Calculated properties

With ωB97M-V//ωB97X-D3(BJ), we obtain for the gas-phase dissociation SiCpMe2⁻ → SiMe2 + Cp⁻ (remark: not checked against measurements) a dissociation energy (T = 0 K) of 1.41 eV.
With ωB97M-V//ωB97X-D3(BJ), we obtain for the gas-phase dissociation Ta(SiH3)Cl4⁻ → Ta(SiH3)Cl3⁻ + Cl (remark: not checked against measurements) a dissociation energy (T = 0 K) of 4.19 eV.
Calculations on the gas-phase dissociation MoCpH⁺ → MoCp⁺ + H with ωB97M-V//ωB97X-D3(BJ) (remark: not checked against measurements) yield a dissociation energy (T = 0 K) of 2.54 eV.
With ωB97M-V//ωB97X-D3(BJ), we obtain for the gas-phase reaction SeOF⁻ → SeO + F⁻ (remark: not checked against measurements) a dissociation energy (T = 0 K) of 1.84 eV.
With ωB97M-V//ωB97X-D3(BJ), we obtain for the dissociation of BCl₂(NH₃)⁺ into BCl₂ and NH₃⁺ in the gas phase (remark: not checked against measurements) a dissociation energy (T = 0 K) of 5.75 eV.
With ωB97M-V//ωB97X-D3(BJ), we obtain for the reaction MoF₂Cl₂⁺(g) → MoFCl₂(g) + F⁺(g) (remark: not checked against measurements) a dissociation energy (T = 0 K) of 12.79 eV.
Calculations on the gas-phase dissociation Mo(MeCp)(CO)2(NO)⁺ → Mo(MeCp)(CO)(NO) + CO⁺ with ωB97M-V//ωB97X-D3(BJ) (remark: not checked against measurements; the double hybrid and the other functionals disagree) yield a dissociation energy (T = 0 K) of 8.95 eV.
With ωB97M-V//ωB97X-D3(BJ), we obtain for the reaction CH₃F⁺(g) → CH₂F(g) + H⁺(g) (remark: not checked against measurements) a dissociation energy (T = 0 K) of 5.44 eV.
With ωB97M-V//ωB97X-D3(BJ), we obtain for LaBr₃⁺ → LaBr₂⁺ + Br (gas phase) (remark: not checked against measurements) a dissociation energy (T = 0 K) of 1.10 eV.
With ωB97M-V//ωB97X-D3(BJ), we obtain for the unimolecular decomposition IrO₂F⁻ → F + IrO₂⁻ in vacuum (remark: not checked against measurements) a dissociation energy (T = 0 K) of 3.21 eV.
With ωB97M-V//ωB97X-D3(BJ), we obtain for the gas-phase dissociation WF5(NHtBu)⁻ → WF4(NHtBu) + F⁻ (remark: not checked against measurements) a dissociation energy (T = 0 K) of 3.68 eV.
Calculations on MoOCl(OH)⁻(g) → MoOCl⁻(g) + OH(g) with ωB97M-V//ωB97X-D3(BJ) (remark: not checked against measurements; a ground state's spin is unsure) yield a dissociation energy (T = 0 K) of 4.73 eV.
With ωB97M-V//ωB97X-D3(BJ), we obtain for FeBr₂(CO)₂⁺ → FeBr(CO)₂⁺ + Br (gas phase) (remark: not checked against measurements; a ground state's spin is unsure) a dissociation energy (T = 0 K) of 1.49 eV.
Calculations on the gas-phase dissociation HfCp2(OMe)⁺ → HfCp(OMe) + Cp⁺ with ωB97M-V//ωB97X-D3(BJ) (remark: not checked against measurements; spin-contaminated) yield a dissociation energy (T = 0 K) of 7.25 eV.
Calculations on the reaction AlCl₃(NH₃)⁺(g) → AlCl₂(NH₃)(g) + Cl⁺(g) with ωB97M-V//ωB97X-D3(BJ) (remark: not checked against measurements) yield a dissociation energy (T = 0 K) of 8.14 eV.
With ωB97M-V//ωB97X-D3(BJ), we obtain for the gas-phase dissociation SiCl3(dmae)⁻ → SiCl3⁻ + dmae (dmae: 2-dimethylaminoethoxo) (remark: not checked against measurements) a dissociation energy (T = 0 K) of 2.36 eV.
Calculations on the gas-phase dissociation SnO(OH)2⁺ → SnO(OH) + OH⁺ with ωB97M-V//ωB97X-D3(BJ) (remark: not checked against measurements) yield a dissociation energy (T = 0 K) of 6.22 eV.
Calculations on the gas-phase reaction AuI₂⁻ → AuI + I⁻ with ωB97M-V//ωB97X-D3(BJ) (remark: not checked against measurements; includes a large, rough spin-orbit shift) yield a dissociation energy (T = 0 K) of 2.94 eV.
Calculations on the gas-phase dissociation RhCp(C2H4)(CO)⁻ → Rh(C2H4)(CO) + Cp⁻ with ωB97M-V//ωB97X-D3(BJ) (remark: not checked against measurements) yield a dissociation energy (T = 0 K) of 1.86 eV.
Calculations on the gas-phase dissociation Ta(NtBu)(OH)⁺ → Ta(NtBu)⁺ + OH with ωB97M-V//ωB97X-D3(BJ) (remark: not checked against measurements; a ground state's spin is unsure; spin-contaminated) yield a dissociation energy (T = 0 K) of 5.30 eV.
Calculations on the reaction SnCl₃(OH)⁺(g) → SnCl₂(OH)(g) + Cl⁺(g) with ωB97M-V//ωB97X-D3(BJ) (remark: not checked against measurements) yield a dissociation energy (T = 0 K) of 5.51 eV.
With ωB97M-V//ωB97X-D3(BJ), we obtain for the gas-phase dissociation Ru(OMe)3⁺ → Ru(OMe)2 + OCH3⁺ (rearranged) (remark: not checked against measurements) a dissociation energy (T = 0 K) of 2.17 eV.
Calculations on the gas-phase dissociation NiCp(OH)⁺ → Ni(OH)⁺ + Cp with ωB97M-V//ωB97X-D3(BJ) (remark: not checked against measurements; spin-contaminated) yield a dissociation energy (T = 0 K) of 3.58 eV.
With ωB97M-V//ωB97X-D3(BJ), we obtain for the gas-phase dissociation AlMeCl2⁻ → AlCl2⁻ + CH3 (remark: not checked against measurements) a dissociation energy (T = 0 K) of 1.92 eV.